Computed values

According to HISS, Hg_{Al} in α-aluminium oxide (M_tot = 2 μ_B at q = +1, M_tot = 1 μ_B at q = 0) (remark: such values missed their lab check) has a vertical emission energy for radiative electron capture at charge state +1 of 6.29 eV, a vertical optical ionization energy, electron to the conduction band, initial charge state 0 of 8.52 eV, a classical (Franck-Condon) emission energy for radiative hole capture at charge 0 of 0.92 eV and a vertical hole photoionization energy of the defect in charge state +1 of 3.16 eV.
According to r2SCAN, the Ta_{Hf}–H_{i} center in monoclinic hafnium dioxide [P21/c, No. 14] (total magnetization (μB): 0 for q = +2, 1 for q = +1, metastable minimum for q = +1) (remark: one charge is never the lowest (negative U); the pair isn't bound at some charges; the host also self-traps holes; such energies were too low in their lab check) has a classical (Franck-Condon) emission energy for radiative hole capture at charge +1 of 2.80 eV.